Computed values

compound	space group	case	theory	remark	energy of formation [eV]
hexagonal InPt₃	P6₃/mmc	neutral Pt_In, supercell size: 24 atoms, chemical potential limit: In-rich	DFT-r2SCAN	-	2.70
tetragonal Al₄Zn₃MgBa₂	P4̄m2	neutral V_Zn (5-fold site), 30-atom supercell, referenced to the pure elements	DFT-HSE06	doubtful: it includes the strain energy of another functional's geometry	1.39
W2SeTe3	P-6m2	neutral Se-on-W antisite (site 3 of 3), 48-atom cell, from the pure elements	rVV10	-	1.92
trigonal AlCoFe	P3m1	neutral Al_Co (14-fold site), 36-atom supercell, referenced to the pure elements	DFT-HSE06	doubtful: it includes the strain energy of another functional's geometry	-0.26
hexagonal ZnAuRh₂Ba₄	P6̄m2	neutral V_Zn, 32-atom supercell, referenced to the pure elements	r2SCAN+SOC	-	0.95
cubic In₃BN₄	P4̄3m	neutral V_In, 64-atom supercell, referenced to the pure elements	PET-OMAD-S (machine-learned potential)	-	5.09
rhombohedral CuCo₃Nb₂	R3̄m	neutral Cu_Nb, 24-atom supercell, referenced to the pure elements	DFT-HSE06	doubtful: it includes the strain energy of another functional's geometry	-9.36
tetragonal VTi₂B₂	P4/mbm	neutral Ti_V, 30-atom supercell, referenced to the pure elements	OFR2	doubtful: it includes the strain energy of another functional's geometry	0.27